Simulation summary

crystal, method, Ge-C distance to the leaving ligand in the reactant [Å], total Wiberg-Mayer bond order to the leaving ligand, relaxed force constant of the bond that breaks [N/m], Bader charge on the leaving ligand in the reactant [e], electronic dissociation energy to unrelaxed fragments [kJ/mol]
the gas-phase reaction Ge(CH2Ph)Cl3 → GeCl3 + CH2Ph, PBE0-D3(BJ), 1.944, 0.84, 242, -0.22, 322
the gas-phase reaction GeMe3(NEtMe) → GeMe2(NEtMe) + Me, PBE0-D3(BJ), 1.957, 0.87, 247, -0.40, 362